{"formula": "triclinic Sn13Co2", "sg": "P-1", "xc": "DFT (r2SCAN)", "density [g/cm³]": 7.11, "energy above competing phases [meV/atom]": 126, "cohesive energy [eV/atom]": 3.33, "states at Fermi level [per eV per atom]": 0.35}
{"formula": "cubic Cs2O", "sg": "Fd-3m", "xc": "r2SCAN+rVV10", "density [g/cm³]": 4.87, "energy above competing phases [meV/atom]": -150, "cohesive energy [eV/atom]": 2.66, "experiment": "Cs2O (CdI2 type): cohesive energy = 173 kcal/mol; Cs2O (hexagonal, R-3m): density = 4.65 g/cm³ (298 K)"}
{"formula": "tetragonal SrTiO3", "sg": "I4/mcm", "xc": "r2SCAN+rVV10", "density [g/cm³]": 5.15, "energy above competing phases [meV/atom]": -53, "cohesive energy [eV/atom]": 6.61, "experiment": "SrTiO3 (Pm-3m): density = 5.1 g/cm³"}
{"formula": "InGaAl2Sb4", "sg": "I-42m", "xc": "DFT (r2SCAN)", "density [g/cm³]": 4.92, "energy above competing phases [meV/atom]": 6, "cohesive energy [eV/atom]": 3.08}
{"formula": "ThSi2N2", "sg": "P-3m1", "xc": "r2SCAN+D4", "density [g/cm³]": 6.34, "energy above competing phases [meV/atom]": 136}
{"formula": "cubic Ni7Si16", "sg": "Fm-3m", "case": "no spin", "xc": "DFT (r2SCAN)", "density [g/cm³]": 4.67, "cohesive energy [eV/atom]": 4.92, "states at Fermi level [per eV per atom]": 0.28}
{"formula": "tetragonal Re3GeAs6", "sg": "I4/mmm", "xc": "r2SCAN+rVV10", "density [g/cm³]": 10.78, "energy above competing phases [meV/atom]": 17, "cohesive energy [eV/atom]": 4.78}
{"formula": "rhombohedral V2TiO7", "sg": "R-3", "xc": "r2SCAN+U", "density [g/cm³]": 2.56}
{"formula": "monoclinic SnZrO4", "sg": "P2/c", "xc": "DFT (r2SCAN)", "density [g/cm³]": 6.21, "energy above competing phases [meV/atom]": 40, "cohesive energy [eV/atom]": 6.15}
{"formula": "trigonal MnZnTeO6", "sg": "P321", "xc": "r2SCAN+U", "density [g/cm³]": 6.06, "energy above competing phases [meV/atom]": -31}
{"formula": "tetragonal Ga3NiYNa", "sg": "I-4m2", "xc": "DFT (r2SCAN)", "density [g/cm³]": 5.22, "cohesive energy [eV/atom]": 3.51, "states at Fermi level [per eV per atom]": 0.552}
{"formula": "Ruddlesden–Popper TiLaKO4", "xc": "DFT (r2SCAN)", "density [g/cm³]": 4.85, "energy above competing phases [meV/atom]": -23, "cohesive energy [eV/atom]": 6.24}
{"formula": "monoclinic GeWO4", "sg": "P21/c", "xc": "DFT (r2SCAN)", "density [g/cm³]": 6.55, "energy above competing phases [meV/atom]": 99, "cohesive energy [eV/atom]": 5.78}
{"formula": "orthorhombic IrNiSb3", "sg": "Pnma", "xc": "DFT-PBEsol", "density [g/cm³]": 10.20, "energy above competing phases [meV/atom]": 205, "states at Fermi level [per eV per atom]": 0.48}
{"formula": "Be4HgPo3Te2", "sg": "P1", "xc": "DFT (r2SCAN)", "density [g/cm³]": 7.05, "cohesive energy [eV/atom]": 2.88}
{"formula": "tetragonal TiClF3", "sg": "I41/a", "xc": "DFT (r2SCAN)", "density [g/cm³]": 2.22, "energy above competing phases [meV/atom]": 19, "cohesive energy [eV/atom]": 4.90}